Simulation summary

Li2Ca4Si4O13 (P-1) | r²SCAN | Si 3p orbital occupancy per atom 0.9 | VBM-referenced center of mass of the occupied Si 3p partial DOS -4.05 eV | O 2p orbital occupancy per atom 5.3 | VBM-referenced center of mass of the occupied O 2p partial DOS -2.40 eV
tetragonal GdCu4Al8 (I4/mmm, no. 139) | r²SCAN | Al 3p orbital occupancy per atom 2.3 | E_F-referenced center of mass of the occupied Al 3p partial DOS -4.42 eV
monoclinic Ac2GaSi (P2_1/m, no. 11) | r²SCAN | Ac 6d orbital occupancy per atom 2.2 | E_F-referenced center of mass of the occupied Ac 6d partial DOS -2.00 eV | Ac 5f orbital occupancy per atom 0.3 | E_F-referenced center of mass of the occupied Ac 5f partial DOS -2.39 eV | Ga 4s orbital occupancy per atom 1.1 | E_F-referenced center of mass of the occupied Ga 4s partial DOS -6.20 eV
orthorhombic CaCoSi4O10 (Ccce, no. 68) | r2SCAN+U | Co 3d orbital occupancy per atom 7.1 | VBM-referenced center of mass of the occupied Co 3d partial DOS -2.59 eV | Si 3p orbital occupancy per atom 0.9 | VBM-referenced center of mass of the occupied Si 3p partial DOS -5.90 eV | O 2p orbital occupancy per atom 5.2 | VBM-referenced center of mass of the occupied O 2p partial DOS -3.91 eV
YRhIrGe2 (I-4m2) | r²SCAN | Y 4d orbital occupancy per atom 2.0 | E_F-referenced center of mass of the occupied Y 4d partial DOS -2.98 eV | Rh 4d orbital occupancy per atom 8.4 | E_F-referenced center of mass of the occupied Rh 4d partial DOS -3.24 eV | Ir 5d orbital occupancy per atom 8.1 | E_F-referenced center of mass of the occupied Ir 5d partial DOS -3.47 eV
monoclinic Zr3ZnAl3 (C2/m, no. 12) | r²SCAN | Zr 4d orbital occupancy per atom 3.2 | E_F-referenced center of mass of the occupied Zr 4d partial DOS -1.49 eV | Zn 3d orbital occupancy per atom 9.9 | E_F-referenced center of mass of the occupied Zn 3d partial DOS -7.60 eV | Al 3p orbital occupancy per atom 2.4 | E_F-referenced center of mass of the occupied Al 3p partial DOS -2.58 eV
tetragonal NiPdPtZn (I-4m2, no. 119) | r²SCAN | Ni 3d orbital occupancy per atom 8.7 | E_F-referenced center of mass of the occupied Ni 3d partial DOS -2.08 eV | Pd 4d orbital occupancy per atom 9.4 | E_F-referenced center of mass of the occupied Pd 4d partial DOS -3.24 eV | Pt 5d orbital occupancy per atom 9.2 | E_F-referenced center of mass of the occupied Pt 5d partial DOS -3.39 eV
hexagonal Ti3Ta2Ge3 (P6_3/mcm, no. 193) | r²SCAN | Ge 4p orbital occupancy per atom 3.1 | E_F-referenced center of mass of the occupied Ge 4p partial DOS -3.61 eV
Heusler Ru2NbGa | r²SCAN | Ru 4d orbital occupancy per atom 7.4 | E_F-referenced center of mass of the occupied Ru 4d partial DOS -3.03 eV | Nb 4d orbital occupancy per atom 3.9 | E_F-referenced center of mass of the occupied Nb 4d partial DOS -3.71 eV | Ga 4s orbital occupancy per atom 1.1 | E_F-referenced center of mass of the occupied Ga 4s partial DOS -7.79 eV
tetragonal Li2EuGeSe4 (I-42m, no. 121) | r²SCAN | Eu 5d orbital occupancy per atom 1.3 | Eu 4f orbital occupancy per atom 7.0 | VBM-referenced center of mass of the occupied Eu 4f partial DOS -0.07 eV | Ge 4s orbital occupancy per atom 1.3 | VBM-referenced center of mass of the occupied Ge 4s partial DOS -10.74 eV | Ge 4p orbital occupancy per atom 2.2
orthorhombic RbK2MgCl5 (Immm, no. 71) | r2SCAN+rVV10 | Rb 4p orbital occupancy per atom 6.0 | VBM-referenced center of mass of the occupied Rb 4p partial DOS -8.74 eV | K 3p orbital occupancy per atom 6.0 | VBM-referenced center of mass of the occupied K 3p partial DOS -11.32 eV | Cl 3p orbital occupancy per atom 5.8 | VBM-referenced center of mass of the occupied Cl 3p partial DOS -1.12 eV
orthorhombic Sc3Cu4Ge2Si2 (Immm, no. 71) | r²SCAN | Ge 4p orbital occupancy per atom 3.6 | E_F-referenced center of mass of the occupied Ge 4p partial DOS -3.41 eV | Si 3p orbital occupancy per atom 3.3 | E_F-referenced center of mass of the occupied Si 3p partial DOS -3.27 eV
La3ScS6 (Pnnm) | r²SCAN | La 5d orbital occupancy per atom 1.8 | La 4f orbital occupancy per atom 0.2 | VBM-referenced center of mass of the occupied La 4f partial DOS -1.73 eV | Sc 3d orbital occupancy per atom 1.6 | S 3p orbital occupancy per atom 4.7 | VBM-referenced center of mass of the occupied S 3p partial DOS -2.18 eV
monoclinic UOIBr (Pc, no. 7) | r2SCAN+rVV10 | U 6d orbital occupancy per atom 1.6 | VBM-referenced center of mass of the occupied U 6d partial DOS -4.19 eV | U 5f orbital occupancy per atom 2.8 | VBM-referenced center of mass of the occupied U 5f partial DOS -0.92 eV | O 2p orbital occupancy per atom 4.5 | VBM-referenced center of mass of the occupied O 2p partial DOS -4.44 eV
orthorhombic AgScSnS3 (Pnma, no. 62) | r²SCAN | S 3p orbital occupancy per atom 4.8 | VBM-referenced center of mass of the occupied S 3p partial DOS -2.83 eV
cubic ZrPtAuIn (F-43m, no. 216) | r²SCAN | Zr 4d orbital occupancy per atom 3.0 | E_F-referenced center of mass of the occupied Zr 4d partial DOS -2.90 eV | Pt 5d orbital occupancy per atom 9.0 | E_F-referenced center of mass of the occupied Pt 5d partial DOS -3.39 eV | Au 5d orbital occupancy per atom 9.6 | E_F-referenced center of mass of the occupied Au 5d partial DOS -5.29 eV
orthorhombic CuNiMnS4 (Imma, no. 74) | r²SCAN | Cu 3d orbital occupancy per atom 9.6 | E_F-referenced center of mass of the occupied Cu 3d partial DOS -2.71 eV | Ni 3d orbital occupancy per atom 8.5 | E_F-referenced center of mass of the occupied Ni 3d partial DOS -2.83 eV | Mn 3d orbital occupancy per atom 5.3 | E_F-referenced center of mass of the occupied Mn 3d partial DOS -3.73 eV
tetragonal Mg2Ir2Zn (P4/mbm, no. 127) | r²SCAN | Ir 5d orbital occupancy per atom 8.5 | E_F-referenced center of mass of the occupied Ir 5d partial DOS -2.49 eV | Zn 3d orbital occupancy per atom 9.9 | E_F-referenced center of mass of the occupied Zn 3d partial DOS -6.97 eV
orthorhombic BiSn2Te3 (Immm, no. 71) | r2SCAN+rVV10 | Sn 5p orbital occupancy per atom 2.0 | Te 5s orbital occupancy per atom 1.8 | E_F-referenced center of mass of the occupied Te 5s partial DOS -11.88 eV | Te 5p orbital occupancy per atom 4.3 | E_F-referenced center of mass of the occupied Te 5p partial DOS -3.46 eV
orthorhombic Sc7Ag2Te2 (Imm2, no. 44) | r²SCAN | Te 5p orbital occupancy per atom 4.6 | E_F-referenced center of mass of the occupied Te 5p partial DOS -4.46 eV
tetragonal Ni6RhPd (P4/mmm, no. 123) | r²SCAN | Ni 3d orbital occupancy per atom 8.8 | E_F-referenced center of mass of the occupied Ni 3d partial DOS -2.26 eV | Rh 4d orbital occupancy per atom 8.4 | E_F-referenced center of mass of the occupied Rh 4d partial DOS -3.14 eV | Pd 4d orbital occupancy per atom 9.3 | E_F-referenced center of mass of the occupied Pd 4d partial DOS -3.61 eV
hexagonal K2Pb3(CO3)3F2 (P6_3/mmc, no. 194) | r2SCAN+rVV10 | K 3p orbital occupancy per atom 6.0 | VBM-referenced center of mass of the occupied K 3p partial DOS -11.76 eV | Pb 6s orbital occupancy per atom 1.9 | VBM-referenced center of mass of the occupied Pb 6s partial DOS -5.20 eV | Pb 6p orbital occupancy per atom 0.9 | VBM-referenced center of mass of the occupied Pb 6p partial DOS -3.62 eV
Y2Rh4AlGe3 (P-4m2) | r²SCAN | Ge 4s orbital occupancy per atom 1.3 | E_F-referenced center of mass of the occupied Ge 4s partial DOS -9.50 eV | Ge 4p orbital occupancy per atom 2.8 | E_F-referenced center of mass of the occupied Ge 4p partial DOS -3.72 eV
monoclinic C2H5N3OS (P2_1/c, no. 14) | r2SCAN+rVV10 | C 2p orbital occupancy per atom 2.1 | VBM-referenced center of mass of the occupied C 2p partial DOS -6.46 eV | H 1s orbital occupancy per atom 0.5 | VBM-referenced center of mass of the occupied H 1s partial DOS -7.92 eV | O 2p orbital occupancy per atom 4.7 | VBM-referenced center of mass of the occupied O 2p partial DOS -3.86 eV